Within MACE-MPA-0 (machine-learned potential), monoclinic Ni6Rh3V2Ta [C2/m] (+4.5% (100) biaxial strain, out-of-plane dimension fixed) is found to have a strain energy of 77.89 meV/atom and a mean in-plane stress σ∥ (positive = tensile) of 19.49 GPa.